anatase TiO2(001) ALD starting surface with 4.7 terminal hydroxyls (OH) per nm², reaction OH* + N2H4 → NHNH2* + H2O (surface group's replacement), periodic surface cell, 1.28 nm²; transition-state theory on r2SCAN+rVV10 (remark: not checked against measurements; a barrierless path may exist; the products lie above the transition state); log10 of the rate constant of crossing the barrier in s⁻¹ (from the adsorbed state, 400 °C) 8.0
0.5 ML O(3-fold hollow)/Mo(110)-(2×1), C atom (in C11H19O2; bonded to 4 C; one of 2 alike) of reacted 2,2,6,6-tetramethyl-3,5-heptanedione (enol) (split into C11H19O2 (on Mo) and H (on O)), coverage 0.55 × 10¹⁴ cm⁻²; RPBE ΔSCF on r2SCAN+rVV10 geometries (remark: its lab check passed, but had no case like this; other products may be lower); core-level C 1s binding energy (from the Fermi level, calibrated to one measured line) 285.50 eV
PtO(MeCp) adsorbed on Pt(111); r2SCAN+rVV10//rev-vdW-DF2 (remark: the same calculation in rev-vdW-DF2 missed its lab check; an adsorbate's ring lies on the surface, and has nearly left its metal); formation energy (against Pt(s), CH4(g), H2O(g) and H2(g)) 7.22 eV
β-Ga2O3(010), hydroxylated, terminal OH 5.8 nm⁻², bridging OH 5.8 nm⁻², reaction O-Sn(tBu)(NMe2)2* + H2O → O-Sn(tBu)(NMe2)(OH)* + HNMe2 (co-reactant's ligand exchange; following O-H* + Sn(tBu)(NMe2)3 → O-Sn(tBu)(NMe2)2* + HNMe2; the grafted Sn is bonded to one O and one OH of the surface), periodic surface cell, 1.37 nm²; r2SCAN+rVV10; lower bound on the transition state's imaginary frequency 964 cm-1
rhombohedral MoS2, Li at the Mo position (Li(Mo)), at the chemical-potential limit giving the lowest formation energy, Δμ(Li) = -2.27 eV, Δμ(Mo) = -2.97 eV (elemental references); r2SCAN+rVV10 with HSE06 band edges (remark: an unsure finite-size correction; not checked against measurements); formation energy with Fermi level at valence band top (charge -3) 6.42 eV
Ga-Zn-O in the amorphous phase (Ga:Zn at. ratio 1:5), O atom (bonded to 1 Ga and 3 Zn at 1.83 to 2.20 Å), quenched structure 3, no defects; HSE06 on r2SCAN geometries (remark: such values missed their lab check; a learned potential made the glass); quadrupole coupling C_Q of ¹⁷O 5.34 MHz
bare tetragonal SrTiO3(001), TiO2-ended, ordered monolayer of the phosphonic acid C4H11O3P (R-PO(OH)2 → RPO3H* + H*, R = butyl, H* on a surface anion), Γ = 3.3 molecules nm⁻², 1/cell; rev-vdW-DF2 (remark: this kind of calculation missed its lab check; such changes were mostly too negative); change in work function on coating (the step in the vacuum level, with no band bending) -0.89 eV
amorphous SiO2 with 4.1 OH per nm², band of the bend of OH bonded to Si (the lower in wavenumber of 2 such; 3 modes per cell) at the reacting site before the step O-H* + O-Ru(C5H5)* → (O)2Ru* + CpH (earlier: RuCp2 binds at O-H and loses Cp as CpH), 1.5 nm² cell; rev-vdW-DF2 (remark: not checked against measurements; one small patch, and a learned potential made the glass); infrared intensity (per cell, field normal to the surface) 71 km/mol
rock-salt MgO, Pt at the Mg position (Pt(Mg)), N↑ − N↓ equivalent to 1 μB at q = -1 and 0 μB at q = -2; HSE06 (remark: the carrier changes its orbital on the way; one vibration describes it poorly; from an extrapolated curve; such barriers missed their lab check, and real ones can be far lower); classical capture barrier from the configuration-coordinate curves (hole capture at charge -2) 2.46 eV
reaction ZrCpCl3* + H* → ZrCpCl2* + HCl* on Si-terminated ZrSi2(021) (axes c < a < b); rev-vdW-DF2 (remark: this method puts whole depositions too far uphill); reaction energy (each species adsorbed separately) 0.96 eV
aqueous [Au(CH2N5)(OH)]⁻, linear, singlet, ligand bound by 1 ring N; ligand, in any protonation state: 5-aminotetrazolate; ωB97M-V/SMD//B3LYP-D4 with no outer waters; HOMO energy -8.681 eV; LUMO energy (may be a diffuse state) 1.184 eV; continuum solvation energy -254.5 kJ/mol; dipole moment (about the center of mass) 7.39 D
F in an interstitial site at the Si-terminated 3C-SiC(111)/Si-terminated CoSi2(111) coincidence boundary, 1 solute per 1.10 nm², 9:13 surface unit cell match, twist angle 13.9°, SiC strain 1.5% and 1.5%; RPBE (remark: not checked against measurements; an idealized interface, with no sites tried inside the SiC); segregation energy from its most stable form, which pushes one Co off its site into an interstice, in bulk CoSi2 (negative if bound) (most stable site) -1.97 eV
In-Ga-O in the amorphous phase (In:Ga at. ratio 1:5), Ga atom (bonded to 5 O; 3.10 Å from the defect) at interstitial H (charge -1; as H on metal; nearest metals Ga at 1.5 Å, Ga at 2.7 Å, Ga at 2.8 Å, Ga at 2.9 Å and Ga at 3.1 Å); LAK on r2SCAN geometries (remark: such values missed their lab check; a learned potential made the glass; usually not the lowest form at this charge; the sign means little, as η is near 1); quadrupole coupling C_Q of ⁷¹Ga 18.4 MHz
baddeleyite-type HfO2, complex of Li in an interstitial position and In at the Hf position (Li(i)–In(Hf)), ground-state configuration in each charge state; DD-r2SCAN (remark: not checked against measurements); transition level above valence band (+1/0) 0.74 eV; pressure coefficient of the transition level's height above the valence band (+1/0) -4 meV/GPa; pressure coefficient of the transition level's depth below the conduction band (+1/0) 12 meV/GPa
In-Ga-O in the amorphous phase (In:Ga at. ratio 1:1), O atom (neighbours Ga at 1.98 Å (which has 5 O), In at 2.03 Å (4 O), In at 2.16 Å (5 O); 2.78 Å from the defect) at an O vacancy (charge +2; the missing O was bonded to 1 In and 2 Ga; nearest metals In at 2.4 Å, Ga at 2.9 Å, In at 3.3 Å, Ga at 3.4 Å and Ga at 3.5 Å); r2SCAN (remark: such values missed their lab check; a learned potential made the glass; includes a lasting rearrangement of the glass); quadrupole coupling C_Q of ¹⁷O 5.92 MHz; field-gradient asymmetry η 0.56
zinc-blende SZn in F-43m, cubic, Ru in an interstitial position (Ru(i)); r2SCAN with HSE06 band edges (remark: a lower state may be missing); highest stable charge 2 e
4H-CSi, complex of vanadium at the Si position and P at the Si position, kk configuration on the Si sublattice in 4H, +1 charge state, total spin 1/2, near-C1 symmetry; PBEsol on HSE06 geometries; net spin on all the C atoms 0.00 electrons; net spin on all the P atoms 0.01 electrons; net spin on all the Si atoms 0.08 electrons; net spin on all the V atoms 0.90 electrons
PbZrO3 in Pbam, Au on Pb's site, on the 4h site with 8 O neighbours at a mean 2.73 Å, with the pure elements as reservoirs; rev-vdW-DF2 with HSE06 band edges (remark: not checked against measurements); formation energy with Fermi level in mid gap 2.87 eV; most stable charge with Fermi level in mid gap -1 e
[TiCl4(H2O)2]⁻(aq), octahedral, one unpaired electron; ωB97M-V/SMD//B3LYP-D4 with no outer waters; HOMO energy -8.133 eV; LUMO energy (may be a diffuse state) 0.386 eV; continuum solvation energy -269.1 kJ/mol; dipole moment (about the center of mass) 11.62 D
GaAs(110) with Ga-OH and As-H surface groups, one on each top Ga and As atom, reaction O-H* + Ti(NMe2)4 → O-Ti(NMe2)3* + HNMe2 (first ligand exchange), periodic surface cell, 1.35 nm²; HSE06-D3(BJ)//r2SCAN+rVV10 (remark: r2SCAN+rVV10 missed its lab check on barriers); activation barrier (from the adsorbed state) 0.28 eV; transition-state energy (relative to the separated reactants) -0.78 eV; reverse barrier (from the adsorbed products) 0.72 eV
borosilicate glass with four B to 15 Si (modelled as Si30B8O72), reaction Si-O + HCl → Si-Cl + H-O of one molecule with one Si-O bond, at one 1.63 Å bond picked for a low product, with the attacked Si bonded to 4 O, and the leaving O to 1 B and 1 Si at an angle of 137° to the bond; PBE0-D3(BJ) on r2SCAN+rVV10 geometries (remark: the glass is a bond-switching model); calculated gap of the cell at Γ (before the molecule comes) 8.28 eV; calculated gap of the cell at Γ (with the molecule beside it, before it reacts) 7.76 eV; calculated gap of the cell at Γ (at the transition state) 7.36 eV; calculated gap of the cell at Γ (in the product) 8.33 eV
gaseous Ru(SiH2Cl)(cod)Cl(CO)2, cod: 1,5-cyclooctadiene; ωB97X-D3(BJ); dipole moment 7.53 D
clean Ir(111), C atom (in C8H20N2Si; bonded to N and 3 C; C-N 1.51 Å, C-C 1.52 to 1.53 Å) of reacted SiH2(NHtBu)2 (split into C8H20N2Si (on Ir) and 2 × H (on Ir)), coverage 0.63 × 10¹⁴ cm⁻²; r2SCAN on r2SCAN+rVV10 geometries (remark: other products may be lower); Bader charge of C (ground state) 0.35 e; Bader charge of C (with the core hole, counting its charge) -0.71 e; adsorbate's gain of Bader electrons with the core hole (which overstates the charge transfer) 0.54
the gas-phase ligand exchange Pt(CH3)F5 + Al(CH3)3 → Pt(CH3)2F4 + Al(CH3)2F; transition-state theory with Eckart tunneling on PBE0-D3(BJ)//ωB97X-D3(BJ) (remark: not checked against measurements; in ωB97M-V at 300 °C it's limited by collisions, so only an upper bound; a species has a lower, rearranged form; a lower saddle may exist; needs a change of spin, so may be far slower; overstated, as the saddle lies below the reactants; the pair may be trapped as a complex; a path in another spin may be far faster; strong spin-orbit coupling is left out; a species is a high-lying triplet, not what would really form); log10 of the rate constant in cm³ molecule⁻¹ s⁻¹ (100 °C, triplet path, high-pressure limit) -9.5; log10 of the rate constant in cm³ molecule⁻¹ s⁻¹ (200 °C, triplet path, high-pressure limit) -9.5; log10 of the rate constant in cm³ molecule⁻¹ s⁻¹ (300 °C, triplet path, high-pressure limit) -9.4; log10 of the rate constant in cm³ molecule⁻¹ s⁻¹ (400 °C, triplet path, high-pressure limit) -9.4
perovskite BaTiO3 with 1 Ca for Ba and 1 Hf for Ti in 8 formula units, one quasi-random cell, stress-free; LDA (remark: not checked against measurements); energy relative to 0.875 perovskite BaTiO3 + 0.125 perovskite CaHfO3 69.8 meV per formula unit
a free-standing (100) film of 6 cation layers cut from antipolar orthorhombic (Pbca) Hf0.5Zr0.5O2, indexed on a 10.0 × 5.2 × 5.1 Å cell, Hf and Zr in alternate planes, with 1 × (O replaced by 2 Cl) on each face per 27 Å² cell; r2SCAN+rVV10 (remark: not checked against measurements); effective coordination number in cation layer 1 (counted from the surface, mean of both faces) 6.2; effective coordination number in cation layer 2 (counted from the surface, mean of both faces) 6.8; effective coordination number in cation layer 3 (counted from the surface, mean of both faces) 6.8
fluorinated hexagonal La2O3(0001), with 15.0 F per nm², band of the antisymmetric La-F stretch of F bonded to three La (mixed with the antisymmetric La-F stretch of F bonded to four La; La-F stretch of F bonded to three La; 4 modes per cell), 1.2 nm² cell; r2SCAN+rVV10 (remark: not checked against measurements; one of several forms of this termination; less sure, as it couples to atoms that were held); infrared intensity (per cell, field normal to the surface) 5.5 km/mol
clean TiN(100), one impact of a neutral 5 eV H atom, incident along the normal, aimed at a point 0.1 Å from the highest Ti atom, on a line that passes 0.10 Å from Ti 0.2 Å below the top and 0.10 Å from N 2.2 Å below the top, slab at 0 K, at the moment of the greatest force on the projectile; r2SCAN (remark: not checked against measurements; one trajectory, not a mean; leaves out the loss to the electrons, which may be larger); potential energy (relative to the slab at rest and the projectile far away) 4.87 eV
amorphous In-Ga oxide (In:Ga = 2:1), In atom (bonded to 6 O; 3.14 Å from the defect) at interstitial H (charge +1; as a hydroxyl; nearest metals Ga at 2.5 Å, In at 2.7 Å, In at 2.8 Å, Ga at 3.1 Å and In at 3.1 Å); LAK on r2SCAN geometries (remark: such values missed their lab check, which had only other elements; a learned potential made the glass; includes a lasting rearrangement of the glass); quadrupole coupling C_Q of ¹¹⁵In 312 MHz
wurtzite AlN, complex of Hf at the Al position and Ca at the Al position (Hf(Al)–Ca(Al)), charge +1, spin 1/2, about C1 symmetry, nucleus: Ca with 5 N at 2.16 to 2.76 Å, part of the defect, 2.19 Å from the atom with the most spin; DD-PBE0 on HSE06 geometries; net spin on the atom (in its Voronoi cell) 0.048 electrons
heavily phosphorus-doped Si3Ge (P-4m2, doping concentration 3.8 × 10²⁰ cm⁻³, 1.04% of the Si sublattice), ordered alloy, periodic array of neutral dopants, site beside 4 Si, at the undoped r2SCAN lattice, site symmetry -42m; r2SCAN (remark: not checked against measurements; another form is close in energy, and other methods may prefer it; rough, as the carriers share unlike valleys); mean linear lattice strain if the cell were freed -0.068 %; lattice strain along c if the cell were freed -0.002 %; lattice strain perpendicular to c if the cell were freed -0.100 %; linear lattice strain per dopant density -1.79 Å³; calculated change in the band gap from the dopants' lattice strain alone -0.010 eV
SiHCl3 on the unhydroxylated, clean rutile SnO2(110) slab, coverage 0.78 per nm², reacted: split into SiCl3 (on O) and H (on O), 1 Si-H bond opened; r2SCAN+rVV10 (remark: not checked against measurements; electrons probably enter the slab's conduction band, so it's sensitive to the cell and method; depends on the slab's thickness; other products may be lower); reactive adsorption energy from the gas (negative if exothermic) -3.36 eV